At the r2SCAN level, W2Ru2Cu3Ni (Fmmm) shows a formation energy of 0.2 eV per atom.
At the SevenNet-0 (machine-learned potential) level, GaBiO3 (P2_1/c) shows a formation energy of -1.5 eV per atom.
According to r2SCAN+rVV10, Mn9SiGe2 (P-3m1) has a formation energy of -0.1 eV per atom.
At the r2SCAN+rVV10 level, Sn2Pb3SeTe4 (I4/mmm) shows a formation energy of -0.4 eV per atom.
According to LDA, PtBa2 (R-3m) (remark: doubtful: it includes the strain energy of another functional's geometry) has a formation energy of -0.6 eV per atom.
At the HSE06 level, FeSeS (P2_1/c) shows a formation energy of -0.3 eV per atom.
According to HSE06, ZnAu2PtSc4 (R-3m) (remark: doubtful: it includes the strain energy of another functional's geometry) has a formation energy of -0.9 eV per atom.
According to BLYP+D3, ordered CuAl0.75Ga0.25Se0.5Te1.5 (P1) (remark: doubtful: it includes the strain energy of another functional's geometry) has a formation energy of -0.4 eV per atom.
At the r2SCAN level, a sheet of Ge4S6TeSe shows a formation energy of -0.2 eV per atom.
At the PET-OMat-S (machine-learned potential) level, FeScSi (P4/nmm) shows a formation energy of -0.7 eV per atom.
At the PBEsol level, Na3Ca3Sb2Bi (P-62m) shows a formation energy of -0.7 eV per atom.
According to r2SCAN, In2Ba3As4 (C2/m) has a formation energy of -1.0 eV per atom.
At the r2SCAN+SOC level, diyttrium tritelluride (Y2Te3) (Fddd) (remark: doubtful: it includes the strain energy of another functional's geometry) shows a formation energy of -1.7 eV per atom.
At the r2SCAN level, ordered Ba3Al0.5In1.5O6 (Amm2) shows a formation energy of -2.6 eV per atom.
According to MS-PBEl, SrCaSi (F-43m) (remark: doubtful: it includes the strain energy of another functional's geometry) has a formation energy of -0.4 eV per atom.
At the r2SCAN+D3(BJ) level, Br4ICl3 (Imm2) shows a formation energy of -0.3 eV per atom.